Computed values

| formula | symmetry | system | functional | computed bandgap [eV] |
|---|---|---|---|---|
| SnZrO$_3$ | R-3 | atomically thin sheet, 3 layers thick | HSE | 3.05 |
| ordered ZnSn$_{0.5}$Ge$_{0.5}$N$_2$ | Pmn2$_1$ | - | mTASK | 1.46 |
| MgZn4S4Te | R3m | (11-20) surface, 3.9 Å film | HISS | 4.23 |
| Cs$_2$RbScF$_6$ | - | film, in (110) orientation,, around 13 Å in thickness, indices relative to the ordered structure's axes, outermost F exchanged for Br | HSE | 3.25 |